r2SCAN run on Pt12Co2Ni (I4/m) finished: magnetic moment = 0.66 Bohr magnetons per atom